{"compound": "InGaZnO₄ with an amorphous structure", "system": "In atom (bonded to 5 O; 3.84 Å from the defect) at an O vacancy holding one H (charge -1; as H on metal; the missing O was bonded to 1 In, 2 Ga and 1 Zn; nearest metals Zn at 1.8 Å, Ga at 2.2 Å, Ga at 2.4 Å, In at 2.5 Å and Ga at 2.9 Å)", "method": "HSE06 on r²SCAN geometries", "remark": "such values missed their lab check, which had only other elements; a learned potential made the glass; it may ionize in a larger cell; metals trap two of the electrons, and in HSE06 such forms are almost never as stable as charge +1; includes a lasting rearrangement of the glass", "¹¹⁵In quadrupolar coupling constant C_Q [MHz]": 271}